DFT results

With r2SCAN, we obtain for La5Rh3 in P-1 a first-neighbor distance r(La–Rh) of 2.74 Å.

With r2SCAN, we obtain for YBO2Se in Cmc21 a compression modulus of 57 GPa.

Calculations on CaYIr2Ge4 in Immm with r2SCAN yield a stiffness matrix element C11 of 189 GPa, a stiffness matrix element C12 of 60.6 GPa, a stiffness matrix element C13 of 99.1 GPa, a stiffness matrix element C22 of 256 GPa, a stiffness matrix element C23 of 82.8 GPa and a stiffness matrix element C33 of 185 GPa.

Calculations on BiCuNiO4 in Imma with r²SCAN+U yield a stiffness matrix element C44 of 75.8 GPa, a stiffness matrix element C55 of 49.8 GPa and a stiffness matrix element C66 of 41.2 GPa.

With r2SCAN, we obtain for CaZnGaAl2 in I4mm an Al-site Vzz of -1.37 ×10²¹ V/m², an Al-site field-gradient asymmetry parameter of 0.20, an absolute value of eQV_zz/h at the aluminum nucleus of 4.85 MHz and a max. NQR freq. (Al) of 1.44 MHz.

With r2SCAN, we obtain for ZrPt6Cd in P4/mmm a resistivity–mean free path product along the worst axis of 13.0 ×10⁻¹⁶ Ω m².

Calculations on Ag2UO2(PO4)2 in C2/m with r²SCAN shifted to the HSE06 gap yield a refractive index at 589 nm nearly parallel to a* of 1.96, a b-axis refractive index at 589 nm of 2.80 and a refractive index at 589 nm at 3° to the c axis of 2.96.

Calculations on Hf4FeGa3 in Pmm2 with r2SCAN yield a gallium 4p occupation number per atom of 2.5 and a Ga 4p-band center vs. EF (occupied states) of -2.73 eV.

Calculations on MnNb3S6 in P6322 with r2SCAN yield a magnetization M of 0.43 μ_B/atom.

With r2SCAN, we obtain for Sc4NbN5 in Immm a CIE L* of 57, a CIELAB a* of 18, a b* of 18 and a C* value in CIELAB color space of 25.

Calculations on Am2Nb2O7 in Cmc21 with r2SCAN yield a formation energy from the elements of -3.08 eV/atom.

With r2SCAN, we obtain for Rb2MgNp3O12 in R-3m a separation of the two highest valence bands in the VBM spin channel of 0.61 eV and a ΔE to VB top of opposite spin of 0.50 eV.

With r2SCAN, we obtain for Sc5Ir4Al in P4/mmm an Al-site Vzz of 0.88 ×10²¹ V/m², an Al-site field-gradient asymmetry parameter of 0.00, an absolute value of eQV_zz/h at the aluminum nucleus of 3.11 MHz and a max. NQR freq. (Al) of 0.932 MHz.

With r2SCAN, we obtain for Ca7MgZn2 in I4/mmm a shear modulus of 11.0 GPa, a modulus of elasticity of 28.5 GPa, a Poisson's ratio of 0.30, a mass density of 2.12 g/cc, a bulk modulus B of 23.3 GPa and a universal anisotropy factor AU of 2.1.

Calculations on YMgAg2 in P63/mmc with r2SCAN yield a formation energy from the elements of -0.28 eV/atom.

Calculations on Cs3K2TlBr6 in C2/m with r²SCAN with spin–orbit coupling yield a SOC-induced valence-band spin splitting of 0.00 meV, a linear spin-splitting coefficient for holes of 0.00 eV Å, a magnitude of the conduction-band spin splitting of 0.00 meV and a coefficient α of the linear-in-k spin splitting in the conduction band of 0.00 eV Å.

With r2SCAN, we obtain for CuGe3P4 in Pmn21 a resistivity–mean free path product along the worst axis of 361 ×10⁻¹⁶ Ω m².

Calculations on Ca3EuV4O12 in Pm with HSE06 yield a calculated E_gap of 0.00 eV.

Calculations on AgAlSnTe4 in I-4 with r²SCAN+rVV10 yield a compression modulus of 30 GPa.

With r²SCAN+rVV10, we obtain for C14H10N2O in P-1 a carbon 2p occupation number per atom of 2.8, a mean energy of the filled carbon 2p states measured from the valence band edge of -4.90 eV, a hydrogen 1s occupation number per atom of 0.7, a mean energy of the filled hydrogen 1s states measured from the valence band edge of -5.95 eV, an oxygen 2p occupation number per atom of 4.7 and a mean energy of the filled oxygen 2p states measured from the valence band edge of -3.02 eV.

Calculations on SrCuAl in C2/m with r2SCAN yield a stiffness matrix element C44 of 25.6 GPa, a stiffness matrix element C55 of 16.7 GPa, a stiffness matrix element C66 of 34.1 GPa, a stiffness matrix element C15 of 12.2 GPa, a stiffness matrix element C25 of 7.5 GPa and a stiffness matrix element C35 of -5.9 GPa.

Calculations on BaLaZn4 in Imm2 with r2SCAN yield a Re(ε) at 633 nm of -5.9 and an absorptive part ε2 of the complex permittivity for 633 nm light of 19.

Calculations on K2AuVS4 in Fddd with r²SCAN+rVV10 yield a formation energy from the elements of -1.03 eV/atom.

Calculations on inverse Heusler Mn2NiGa in F-43m with r²SCAN with spin–orbit coupling yield a spin-only magnetisation of 0.10 T.

Calculations on PbP6N12H4 in Fmm2 with r2SCAN yield an electron effective mass of 1.90 m0.

With r²SCAN+U shifted to the HSE06 gap, we obtain for GdCrSeO6 in P-31c a direct optical absorption onset E_onset at 1 μm⁻¹ of 3.92 eV, a calculated absorption edge offset above Eg of 0.11 eV, a direct optical absorption onset E_onset at 10 μm⁻¹ of 4.20 eV, an absorption coefficient at 589 nm from direct transitions of 0.00 per μm and an ideal solar cell efficiency η (thickness L = 0.5 μm, direct absorption) of 0.1 %.

Calculations on Rb2VIBr5 in Imm2 with r²SCAN+U+rVV10 yield an effective density of states in the valence band at room temperature of 4.7e+19 per cm³, a separation of the two highest valence bands in the VBM spin channel of 0.00 eV and a ΔE to VB top of opposite spin of 0.02 eV.

Calculations on C6H4CuN6O4 in C2/m with r²SCAN+rVV10 yield a Cu-site Vzz of -7.48 ×10²¹ V/m², a Cu-site field-gradient asymmetry parameter of 0.02, an absolute value of eQV_zz/h at the copper nucleus of 39.8 MHz and a max. NQR freq. (Cu) of 19.9 MHz.

With r2SCAN, we obtain for RbK2YbV2O8 in P-3m1 a μ_Yb of 0.94 Bohr magnetons.

With r2SCAN, we obtain for LaNb6Sn6 in P6/mmm a reflectivity (450 nm) of 47 %, a reflectivity (550 nm) of 47 %, a reflectivity (633 nm) of 51 % and a reflectivity (650 nm) of 51 %.

Calculations on V3Ru5 in Pbam with r2SCAN yield an intraband plasma frequency of 3.44 eV, a √⟨v_F²⟩ of 4.17 ×10⁵ m/s, a ρ0 × λ of 18.7 ×10⁻¹⁶ Ω m², a smallest principal plasma frequency of 3.06 eV, a maximum plasma energy ħω_p of 3.65 eV and a resistivity scaling figure of merit ρλ for the best axis of 15.7 ×10⁻¹⁶ Ω m².

Calculations on ordered CaMg0.5Zn0.5 in P4/mmm with r2SCAN yield a zinc 3d occupation number per atom of 10 and a Zn 3d-band center vs. EF (occupied states) of -7.01 eV.